Calculated properties

formula & case & theory & remark & result \\
\hline
O vacancy in amorphous In–Ga–Zn–O with a cation ratio In:Ga:Zn of 1:2:1 & 171-atom supercell, sample 3 & HSE06 + transition-state theory with r²SCAN prefactors & a learned potential made the glass; not checked against measurements; corrected for the glass's own relaxation & log10 of the defect's diffusivity in cm²/s (at 100 °C, Fermi level at the conduction band minimum, with trapping at charge 0) -22.3 \\
interstitial H in loosely packed, low-density amorphous InGaZnO$_4$ (5.24 g/cm³) & 168-atom supercell, sample 1 & DD-PBE0 + transition-state theory with r²SCAN prefactors & a learned potential made the glass; the activation energy is too high, to judge by measurements & log10 of the defect's diffusivity in cm²/s (charge +1, at 100 °C) -16.1; log10 of the defect's diffusivity in cm²/s (charge +1, at 200 °C) -12.9; log10 of the defect's diffusivity in cm²/s (charge +1, at 300 °C) -10.8; log10 of the defect's diffusivity in cm²/s (charge +1, at 400 °C) -9.4 \\
amorphous indium gallium magnesium oxide (In:Ga:Mg = 1:1:1 in atomic ratio) with interstitial hydrogen & 154-atom supercell, sample 3 & r²SCAN + transition-state theory & a learned potential made the glass; the activation energy is too high, to judge by measurements on In-Ga-Zn oxides & log10 of the defect's diffusivity in cm²/s (at 100 °C, Fermi level at the conduction band minimum, with trapping at charge -1) -21.9; log10 of the defect's diffusivity in cm²/s (at 200 °C, Fermi level at the conduction band minimum, with trapping at charge -1) -17.5; log10 of the defect's diffusivity in cm²/s (at 300 °C, Fermi level at the conduction band minimum, with trapping at charge -1) -14.6; log10 of the defect's diffusivity in cm²/s (at 400 °C, Fermi level at the conduction band minimum, with trapping at charge -1) -12.6 \\
an O vacancy in amorphous In-Ga-Zn oxide (In:Ga:Zn = 5:1:3) & mean over samples & HISS + transition-state theory with r²SCAN prefactors & a learned potential made the glass; not checked against measurements & log10 of the defect's diffusivity in cm²/s (charge +2, at 100 °C) -22.3; log10 of the defect's diffusivity in cm²/s (charge +2, at 200 °C) -17.8 \\
interstitial H in non-crystalline SnO$_2$ & 156-atom supercell, sample 1 & DD-PBE0 + transition-state theory with r²SCAN prefactors & a learned potential made the glass; the activation energy is too high, to judge by measurements on In-Ga-Zn oxides & log10 of the defect's diffusivity in cm²/s (charge +1, at 100 °C) -18.2; log10 of the defect's diffusivity in cm²/s (charge +1, at 200 °C) -14.7; log10 of the defect's diffusivity in cm²/s (charge +1, at 300 °C) -12.4; log10 of the defect's diffusivity in cm²/s (charge +1, at 400 °C) -10.8 \\
interstitial H in amorphous Sn-Zn-O with an Sn/Zn atomic ratio of 1/2 & 154-atom supercell, sample 3 & HISS + transition-state theory with r²SCAN prefactors & a learned potential made the glass; the activation energy is too high, to judge by measurements on In-Ga-Zn oxides & log10 of the defect's diffusivity in cm²/s (charge +1, at 100 °C) -19.8; log10 of the defect's diffusivity in cm²/s (charge +1, at 200 °C) -15.9; log10 of the defect's diffusivity in cm²/s (charge +1, at 300 °C) -13.3; log10 of the defect's diffusivity in cm²/s (charge +1, at 400 °C) -11.5 \\
oxygen vacancy in amorphous In–Zn–O (In:Zn = 5:1) & 174-atom supercell, sample 7 & HSE06 + transition-state theory with r²SCAN prefactors & a learned potential made the glass; not checked against measurements; corrected for the glass's own relaxation & log10 of the defect's diffusivity in cm²/s (charge +2, at 100 °C) -13.3; log10 of the defect's diffusivity in cm²/s (charge +2, at 200 °C) -10.7 \\